Formula  Space group  Case  Method  Remark  Result
tetragonal NdTeCl  #129  (001)-oriented surface, film 8.0 angstroms in thickness  DFT-PBEsol  -  ionization potential 5.64 eV
monoclinic LiFeSiO4  #7  neutral vacant O site (site 3 of 4), 28-atom supercell, elemental reference states  WC  doubtful: it includes the strain energy of another functional's geometry  formation energy 5.31 eV
trigonal Pb2CdSe3  #164  -  PET-OMat-S (machine-learned potential)  -  shear modulus (Hill average) 18.21 GPa; Young's modulus (Hill average) 48.68 GPa; elastic constant C11 70.16 GPa; elastic constant C12 38.80 GPa; elastic constant C13 39.12 GPa; elastic constant C33 72.99 GPa
Ba4Li3AgHf2S10  P1  -  PET-OMat-S+D3(BJ) (machine-learned potential)  doubtful: the cell and its end members may not have kept one structure  energy of mixing from Ba2Li2HfS5 and Ba2Ag2HfS5 in the C2/m structure 5.525 meV/atom